{"formula": "Ba₃SSe₂", "sg": "P-3m1", "xc": "MACE-MPA-0 (machine-learned potential)", "shear modulus (Hill average) [GPa]": 24.28, "Young's modulus (Hill average) [GPa]": 61.30, "elastic constant C11 [GPa]": 73.67, "elastic constant C12 [GPa]": 25.66, "elastic constant C13 [GPa]": 29.86, "elastic constant C33 [GPa]": 69.29}
{"formula": "In₄GaAlN₃As₃", "sg": "Cm", "case": "P = 15 GPa", "xc": "DFT (r2SCAN)", "remark": "doubtful: the cell's symmetry or starting geometry may have kept it from a lower structure", "density of states within about 0.4 eV of the Fermi level [states/eV per atom]": 0.159}
{"formula": "RuPd2Si4", "sg": "R-3m", "xc": "MACE-MPA-0 (machine-learned potential)", "lowest optical phonon at the zone centre (negative if imaginary) [cm⁻¹]": 78.90}
{"formula": "Hf₃Sn₂S₃Se₇", "sg": "P3m1", "xc": "r2SCAN+rVV10", "lattice constant a [Å]": 3.742, "lattice constant c [Å]": 30.75, "density [g/cm³]": 6.334, "mean distance to the nearest neighbour [Å]": 2.632}
{"formula": "Sc₂PbZrO₆", "sg": "R3", "xc": "SevenNet-l3i5+D3(BJ) (machine-learned potential)", "shear modulus (Hill average) [GPa]": 55.57, "Young's modulus (Hill average) [GPa]": 146.9, "elastic constant C11 [GPa]": 245.5, "elastic constant C12 [GPa]": 127.5, "elastic constant C13 [GPa]": 86.53, "elastic constant C33 [GPa]": 175.3}
{"formula": "WAl5", "sg": "R32", "xc": "DFT (r2SCAN)", "volume [Å³/atom]": 15.1}
{"formula": "Pb2SnS3", "sg": "Pmmn", "case": "-1% biaxial strain in the (001) plane", "xc": "sX-LDA", "computed band gap [eV]": 0.83}
{"formula": "Ni₄CuIn", "sg": "F-43m", "xc": "MS-PBEl", "remark": "doubtful: it includes the strain energy of another functional's geometry", "energy of formation [eV/atom]": 0.05}
{"formula": "LuBiK₂F₈", "sg": "P4/mmm", "xc": "PBEsol+D3(BJ)", "hole mass (harmonic mean over directions) [m_e]": 2.540}
{"formula": "Hf₅Zn₃", "sg": "P4/mmm", "xc": "DFT-PBEsol", "density of states within about 0.2 eV of the Fermi level [states/eV per atom]": 0.660}
{"formula": "fergusonite lutetium niobate", "sg": "C2/c", "case": "uniaxially strained by -1% along [010]", "xc": "r2SCAN+SOC", "hole mass (harmonic mean over directions) [m_e]": 1.965, "energy relative to the unstrained cell [meV/atom]": 0.808, "uniaxial stress, positive in tension [GPa]": -2.205}
{"formula": "Ti3Co5Al4", "sg": "Pmm2", "case": "+1.5% biaxial strain in the (010) plane", "xc": "EAM (force field)", "remark": "doubtful: it relaxed to a cell whose proportions differ from the given one's by over 8%", "volume [Å³/atom]": 14.8}
{"formula": "PtPd₃Co₄", "sg": "I4/mmm", "xc": "PET-OMat-S (machine-learned potential)", "bulk modulus [GPa]": 154}
{"formula": "In2PSb", "sg": "P3m1", "xc": "DFT (r2SCAN)", "volume [Å³/atom]": 30.3}
{"formula": "SrRuFeO₆", "sg": "P-31c", "case": "-3% biaxial strain parallel to (0001)", "xc": "hybrid DFT (HSE06)", "lattice constant a [Å]": 4.844, "lattice constant c [Å]": 11.17, "density [g/cm³]": 4.982, "mean distance to the nearest neighbour [Å]": 1.907, "shortest distance from Ru to its first shell of neighbours [Å]": 1.913, "longest distance from Ru to its first shell of neighbours [Å]": 1.913}
{"formula": "Hf₇Mo", "sg": "I4/mmm", "xc": "DFT (r2SCAN)", "energy of formation [eV/atom]": 0.14}